{"compound": "a free-standing (011) film of 8 cation layers cut from polar orthorhombic (Pca21) HfO2", "system": "polar axis c, at +1.5% biaxial strain, bare", "method": "r2SCAN+rVV10", "remark": "not checked against measurements", "in-plane stress along the cell's 5.30 Å edge (of the equally strained bulk crystal, positive if tensile) [GPa]": 6.23, "in-plane stress perpendicular to the cell's 5.30 Å edge (of the equally strained bulk crystal, positive if tensile) [GPa]": 5.34, "in-plane shear stress magnitude along the cell's 5.30 Å edge (of the equally strained bulk crystal) [GPa]": 0.01}
{"compound": "Ni2Si", "space_group": "Pnma", "system": "randomly distributed Ni_Si substitutional defects, mean over directions with stationary atoms, defect-to-lattice-site ratio 6.2:100, or 19% of the silicon positions", "method": "PBEsol + Kubo-Greenwood", "remark": "not checked against measurements", "residual resistivity [μΩ cm]": 79.4, "residual resistivity per defect concentration [μΩ cm per % of sites]": 13}
{"compound": "4H-SiC", "system": "substitutional O on the C site (O_{C}), most stable geometry for each charge state", "method": "HSE06", "remark": "not checked against measurements", "lowest principal value of the elastic dipole (positive if it expands the crystal) (charge +2, Fermi level at the valence band top) [eV]": -8.3, "middle principal value of the elastic dipole (positive if it expands the crystal) (charge +2, Fermi level at the valence band top) [eV]": 1.0, "highest principal value of the elastic dipole (positive if it expands the crystal) (charge +2, Fermi level at the valence band top) [eV]": 1.0}
{"compound": "electron-induced heterolytic cleavage W(O)H2 → WH2⁺ + O⁻ with isomerization of the cation in the gas phase", "method": "PBE0-D3(BJ)//ωB97X-D3(BJ)", "remark": "not checked against measurements", "thermochemical threshold energy at 0 K [eV]": 14.34}
{"compound": "zinc-blende GeSi", "space_group": "F-43m", "system": "interstitial W", "method": "r2SCAN with HSE06 band edges", "remark": "a lower state may be missing; spin-orbit coupling matters here, and is left out; less sure for a partly filled d or f shell", "transition level above valence band (+1/0) [eV]": 0.33, "transition level below conduction band (+1/0) [eV]": 0.76}
{"compound": "adsorbed N(CH3)2 on the Al/Ni-terminated (110) surface of NiAl", "system": "in-plane cell area 0.94 nm²", "method": "r2SCAN+rVV10//rev-vdW-DF2", "remark": "not checked against measurements; the surface itself rearranges; at best metastable in rev-vdW-DF2", "mean formation energy per adsorbate (6.4 per nm², against CH4(g), NH3(g) and H2(g)) [eV]": 2.42}
{"compound": "non-crystalline InGaZnO4 formed by cooling at 270 kelvin per picosecond", "system": "O atom (bonded to 1 In, 2 Ga and 1 Zn; 3.00 Å from the defect) at interstitial H (charge -1; as H on metal; nearest metals Ga at 1.6 Å, Zn at 3.0 Å, In at 3.0 Å, Zn at 3.1 Å and Ga at 3.2 Å)", "method": "r2SCAN", "remark": "such values missed their lab check; a learned potential made the glass; usually not the lowest form at this charge; includes a lasting rearrangement of the glass", "quadrupole coupling C_Q of ¹⁷O [MHz]": -2.44, "field-gradient asymmetry η": 0.85}
{"compound": "reaction of adsorbed hfac with adsorbed H2O2 to give adsorbed Hhfac and adsorbed OOH on Ir(111)", "system": "Hhfac: hexafluoroacetylacetone (enol), hfac: hexafluoroacetylacetonate", "method": "rev-vdW-DF2", "O-H distance in the transition state (breaking bond) [Å]": 1.25, "O-H distance in the transition state (forming bond) [Å]": 1.22, "magnitude of the transition state's imaginary frequency (rigid slab) [cm-1]": 781, "net Bader charge on the adsorbate in the transition state [e]": -0.92, "zero-point correction to the forward barrier [eV]": -0.07}
{"compound": "amorphous In-Zn-O with In:Zn = 1:1", "system": "O atom (of a hydroxyl; neighbours In at 2.15 Å (which has 6 O), In at 2.18 Å (6 O), In at 2.54 Å (6 O); H at 0.993 Å; 0.99 Å from the defect) at interstitial H (charge +1; as a hydroxyl; nearest metals In at 2.6 Å, Zn at 2.6 Å, In at 2.7 Å, In at 2.9 Å and In at 3.0 Å), 1 eV line broadening, absolute energy scale set by the measured peak of ZnO", "method": "r2SCAN with half a core hole", "remark": "not checked against measurements; a learned potential made the glass; includes a lasting rearrangement of the glass", "peak cross-section of the O K-edge absorption (1st of 4 peaks) [Mb]": 0.89, "peak cross-section of the O K-edge absorption (2nd of 4 peaks) [Mb]": 0.78, "peak cross-section of the O K-edge absorption (3rd of 4 peaks) [Mb]": 0.91, "peak cross-section of the O K-edge absorption (4th of 4 peaks) [Mb]": 1.04}
{"compound": "SbH⁻ formation by electron attachment to gas-phase SbHF with loss of a neutral fluorine atom", "method": "PBE0-D3(BJ)//ωB97X-D3(BJ)", "remark": "not checked against measurements", "thermochemical threshold energy at 0 K [eV]": 2.86}
{"compound": "Ni4 on S-deficient monolayer MoS2 (freestanding, one S vacancy per 16 top S sites)", "system": "without surface reaction", "method": "HSE06+D3(BJ)//r2SCAN+rVV10", "remark": "the same calculation in r2SCAN+rVV10 missed its lab check", "energy of the heaped or upright form less the flat-lying form [eV]": -0.92}
{"compound": "SiN:H (amorphous, H content 20 at.%, model Si44N62H26)", "system": "reaction Si-H + HF → Si-F + H2 of one molecule with one Si-H bond, at one 1.47 Å bond picked as typical, with the attacked Si bonded to H at 1.47, N at 1.74, N at 1.75 and N at 1.77 Å, and the leaving H to 1 Si, before the molecule comes", "method": "r2SCAN+rVV10", "remark": "the glass is a bond-switching model", "Bader charge of the attacked Si [e]": 2.98, "Bader charge of the leaving H [e]": -0.66}
{"compound": "gas-phase dissociation Sn(OtBu)3 → Sn(OtBu)2 + OtBu", "method": "PBE0-D3(BJ)//ωB97X-D3(BJ)", "remark": "not checked against measurements", "bond dissociation energy at 0 K [eV]": 1.40}
{"compound": "near-interface V_Si in the Si(001)/SiO2 system, interface model 3", "system": "site with 4 bonded Si neighbours, 4.8 Å into Si from interface 2", "method": "HSE06", "remark": "one site in one model; a nearby site is lower; a lower state of another sort isn't counted; not converged with the cell's size; this method missed its lab check", "vertical level above valence band of Si (charge +1 to 0) [eV]": 0.28, "relaxation energy after the vertical transition (charge +1 to 0) [eV]": 0.26, "mass-weighted displacement ΔQ between the charge states (+1/0) [amu^½ Å]": 5.9}
{"compound": "ZnS", "space_group": "F-43m", "system": "antiphase boundary on (110), after sliding sideways from the ideal structure, under 3% compressive strain along the plane's normal, counting the work against that constant stress, repeated every 30 Å", "method": "TASK on r2SCAN geometries", "remark": "not checked against measurements", "theoretical band gap narrowing [eV]": 2.273, "valence band edge relative to the perfect crystal's [eV]": 1.159, "conduction band edge relative to the perfect crystal's [eV]": -1.114}
{"compound": "amorphous Ga-Zn-O with Ga:Zn = 5:1", "system": "Ga atom (bonded to 4 O; 3.30 Å from the defect) at an O vacancy holding one H (charge +1; as H on metal; the missing O was bonded to 2 Ga and 1 Zn; nearest metals Ga at 1.9 Å, Ga at 2.0 Å, Ga at 3.2 Å, Ga at 3.3 Å and Zn at 3.5 Å)", "method": "HSE06 on r2SCAN geometries", "remark": "such values missed their lab check; a learned potential made the glass", "quadrupole coupling C_Q of ⁷¹Ga [MHz]": -17.4}
{"compound": "one added water molecule (whole or as two hydroxyls) in amorphous In-Ga oxide (In:Ga = 1:5)", "system": "at a site beside a void where it rests at charge 0 as two hydroxyls, with O bonded to Ga at 1.96 Å, Ga at 2.25 Å, In at 2.31 Å, and O bonded to Ga at 1.91 Å, Ga at 1.96 Å", "method": "HISS", "remark": "a learned potential made the glass; not checked against measurements, and a related check on crystals missed; one site in one model", "energy as two hydroxyls less that as the whole molecule [eV]": -0.33}
{"compound": "Si(111) whose top-layer Si atoms each carry one H", "system": "etch step (*Si)SiH3 + H2O(g) → *SiH + SiH3(OH)(g) (H2O breaking the last Si-Si back bond), surface area of 1.15 nm² per cell", "method": "r2SCAN+rVV10", "zero-point correction to the activation barrier (from the adsorbed state) [eV]": 0.00, "zero-point correction to the transition-state energy (relative to the separated reactants) [eV]": 0.04, "zero-point correction to the adsorption energy before reaction [eV]": 0.03, "zero-point correction to the reaction energy (from the separated reactants to the separated products) [eV]": -0.01}
{"compound": "WSi2", "space_group": "I4/mmm", "system": "randomly distributed Ge_Si substitutional defects, c = 3.2/100 per lattice site, or 5% relative to Si sites only", "method": "PBEsol", "root-mean-square displacement of the atoms from their lattice sites [Å]": 0.02, "largest principal strain against the perfect crystal at equal volume (in any cell, uncertain by up to 2 points) [%]": 0.1}
{"compound": "Al(CH3)3* + TiI4* -> Al(CH3)3I* + TiI3* on γ-TiAl(110) with Al termination", "method": "RPBE//rev-vdW-DF2", "remark": "may include the slab's own magnetism; an adsorbed state has a lower form, perhaps behind a barrier; the saddle is only one stage's, and another may be higher; DFT didn't follow the whole path; the top lies below the separated reactants or products", "activation barrier from the separately adsorbed reactants [eV]": -0.37}
{"compound": "amorphous SiO2 surface with a coverage of 4.1 OH/nm²", "system": "etch step (*O)SiF3 + H2S(g) → *OH + SiF3(SH)(g) (H2S breaking the last Si-O back bond; once the site has reacted with 2 HF), reacting Si initially has nearest neighbors F at 1.56, 1.57 and 1.57 Å and O at 1.60 Å and loses its bond to the one at 1.60 Å, 1.45 nm² cell", "method": "r2SCAN+rVV10", "remark": "this method missed its lab check on barriers; one patch of a glass that a learned potential made; one site of one small amorphous model; the surface is metastable, as it has a lower form", "activation barrier (from the adsorbed state) [eV]": 1.50, "transition-state energy (relative to the separated reactants) [eV]": 1.08, "reverse barrier (from the adsorbed products) [eV]": 0.69}
{"compound": "HfO2-on-GaAs heterostructure with (110) substrate orientation", "system": "O atom (bonded to 3 Hf at 1.99 to 2.14 Å; 2.0 Å into the amorphous HfO2 from the interface) in a stack", "method": "HSE06 ΔSCF", "remark": "atoms' shifts narrowly missed their lab check; one small model of the interface", "core-level O 1s binding-energy shift (relative to the mean line inside the amorphous HfO2) [eV]": -0.37}
{"compound": "P substituting for Sc at the Σ5 (210)[001] symmetric tilt grain boundary in L12 Al3Sc", "system": "0.89 solute atoms per nm²", "method": "r2SCAN", "shortest P-Al distance [Å]": 2.53, "shortest P-Sc distance [Å]": 2.74, "expansion normal to the boundary, relative to the clean one [Å]": 0.04}
{"compound": "HfZrO4", "space_group": "Pc", "system": "Si-vacancy pair (Si_{Hf}–v_{O}), polar orthorhombic polymorph, (001) planes occupied alternately by hafnium and zirconium, defect of net charge +2 at the oxygen position 2.04 to 2.14 Å from 2 Hf and 2.17 Å from 1 Zr", "method": "r2SCAN", "Bader charge of O (one atom 1.3 Å from the defect's centre) [e]": -1.53, "Bader charge of O (one atom 1.7 Å from the defect's centre) [e]": -1.52, "Bader charge of O (one atom 1.9 Å from the defect's centre) [e]": -1.51, "Bader charge of O (one atom 2.8 Å from the defect's centre, the lower in value of 2 sorts there) [e]": -1.50, "Bader charge of O (one atom 2.8 Å from the defect's centre, the higher in value of 2 sorts there) [e]": -1.29, "Bader charge of Zr (one atom 2.8 Å from the defect's centre) [e]": 2.65}
{"compound": "dissociation of adsorbed COOH into CO2* and H* on Al-terminated RuAl(100)", "method": "optB88-vdW//rev-vdW-DF2", "remark": "not checked against measurements", "reaction energy (each species adsorbed separately) [eV]": -0.73}
{"compound": "reaction Rh(EtCp)(chd)* → Rh(cyclo[C(CHCH3)CHCHCHCH])(chd)* + H* on Rh(111)", "system": "chd: 1,3-cyclohexadiene", "method": "rev-vdW-DF2", "remark": "this method missed its lab check", "activation barrier from the adsorbed reactant [eV]": 0.36, "energy of the transition state relative to the gas-phase reactant [eV]": -1.14}
{"compound": "gaseous GeBr2I2", "system": "name: dibromodiiodogermane", "method": "r2SCAN-D4//ωB97X-D3(BJ)", "remark": "this method's mean absolute error is over its lab check's limit", "vertical ionization energy [eV]": 9.24}
{"compound": "Pd-site vacancy at the Pd/Si-terminated surface of the Fe2P-type Pd2Si(10-10) slab", "system": "ideal bulk truncation, energetically most favorable termination", "method": "RPBE", "remark": "the same calculation in r2SCAN missed its lab check on pure metals' adatoms; a lower path may exist; the crystal distorts easily, so it may depend on the cell", "migration barrier (across [001]) [eV]": 1.29, "activation energy of diffusion, formation plus migration (across [001], stoichiometric crystal at 300 °C) [eV]": 1.59}
{"compound": "OH-terminated amorphous Al2O3 (7.2 OH nm⁻²)", "system": "BCl3 adsorbed, A = 1.11 nm² per cell", "method": "r2SCAN+rVV10", "remark": "includes a surface proton's move; one patch of a glass that a learned potential made; the slab has a lower form", "shortest distance from the molecule's B to the surface's O [Å]": 1.49, "shortest distance from the molecule's Cl to the surface's H [Å]": 2.42, "elongation of the molecule's most stretched B-Cl bond on adsorption [%]": 8, "net Bader charge of the adsorbed molecule [e]": -0.03}
{"compound": "gaseous SnCp(OH)", "system": "name: (cyclopentadienyl)(hydroxo)tin", "method": "ωB97M-V//ωB97X-D3(BJ)", "change in the cation's energy on relaxing from the neutral's geometry [eV]": -0.51, "change in the anion's energy on relaxing from the neutral's geometry (the anion is rearranged) [eV]": -0.44}
{"compound": "phosphosilicate glass with one P to eight Si (modelled as Si32P4O74)", "system": "reaction P-O + HCl → P-Cl + H-O of one molecule with one P-O bond, at one 1.58 Å bond picked for a low transition state, with the attacked P bonded to 4 O, and the leaving O to 1 P and 1 Si at an angle of 137° to the bond, in the product", "method": "r2SCAN+rVV10", "remark": "the glass is a bond-switching model", "Bader charge of the attacked P [e]": 3.58, "Bader charge of the leaving O [e]": -1.47, "Bader charge of the molecule's Cl [e]": -0.62, "Bader charge of the transferred H [e]": 0.66}
{"compound": "otherwise H-terminated Si0.75Ge0.25(001)-(2×1), coherently strained to Si (−1.0% strain)", "system": "reaction Cl* + H* → HCl(g) (recombinative desorption) at the two atoms of one dimer (Ge-Cl and Ge-H), A = 2.36 nm² per surface cell", "method": "transition-state theory on ωB97M-V//r2SCAN+rVV10 with a CCSD(T) cluster correction", "remark": "r2SCAN+rVV10 missed its lab check on barriers; one random arrangement of the alloy; the products lie above the transition state", "log10 of the rate constant of crossing the barrier in s⁻¹ (400 °C)": -1.5, "log10 of the rate constant of crossing the barrier in s⁻¹ (600 °C)": 1.9, "log10 of the rate constant of crossing the barrier in s⁻¹ (800 °C)": 4.0, "log10 of the rate constant of crossing the barrier in s⁻¹ (1000 °C)": 5.5}